PBEsol+DMFT predicts that Ti incorporated on the Ta sublattice in hexagonal Nb3Ta2HfN6 in P-6m2 (site fraction 1/8) has a largest lasting moment of a d shell in the paramagnet of 0.076 μB and a largest instantaneous moment of a d shell of 1.569 μB.
PBEsol+DMFT gives the (100) surface of orthorhombic Co3Si in Pmmn (slab thickness = 4.0 Å) a largest lasting moment of a d shell in the paramagnet of 0.984 μB, a largest instantaneous moment of a d shell of 1.655 μB and a mass enhancement of the quasiparticles of 2.440.